compound; space group; case; theory; volume per atom [Å3/atom]
Cd2 In1 K1 Se4; #121; -; sX-LDA; 30
As1 Er2 O2; #139; -; DFT (r2SCAN); 18
Sn2 Y1 Zn1; #129; biaxially strained by +1% in the (001) plane; DFT (LDA); 22
As3 Be2 P1 Sn2; #5; biaxially strained by +1.5% in the (001) plane; hybrid DFT (HSE06); 22